Computed values

Q: What does the study of a defect (r2SCAN, against HSE06's band edges, with one trapped carrier's self-interaction removed) give for B on C's site in RbSc(CO3)2 (R-3)?
A: The dopant E_form (mid-gap Fermi level) is 0.02 eV.